r²SCAN predicts that SnZn5Ca3Li3 [No. 44] (remark: doubtful: the cell and its end members may not have kept one structure) has an energy of mixing from Ca6Zn5Sn and Li6Zn5Sn in the Immm structure of 54.13 meV/atom.